Compound; Symmetry; Case; Method; Result
rhombohedral Pt5Ba6O15; #155; -; PET-OMat-S (machine-learned potential); softest optical mode frequency at q = 0 (negative if unstable) -274.1 1/cm
orthorhombic GaAg3Sr4; #25; -; DFT (PBEsol); bulk modulus B0 31 GPa
tetragonal CuKC2; #123; -; DFT (PBEsol); heat of formation 0.37 eV per atom
cubic yttrium zirconate; #227; uniaxial strain ∥ [001]: +1.2%; DFT (PBEsol); mean atomic volume 13.0 A^3/atom
hexagonal Ge3SiC4; #187; -; GW (G₀W₀@r²SCAN); computed minimum vertical band gap 2.159 eV
monoclinic HgAg2GeSe3Te; #8; -; hybrid DFT (HSE06); computed electronic band gap 0.37 eV
trigonal ScSiSe3; #162; -; rVV10; "Voigt–Reuss–Hill shear modulus 18.49 GPa; Hill Young's modulus EH 46.60 GPa; elastic constant C11 97.86 GPa; elastic constant C12 24.67 GPa; elastic constant C13 11.42 GPa"
tetragonal Co4Sc5Sb; #123; ferromagnetic order; DFT-LDA; magnetic moment per atom 0.02 Bohr magnetons per atom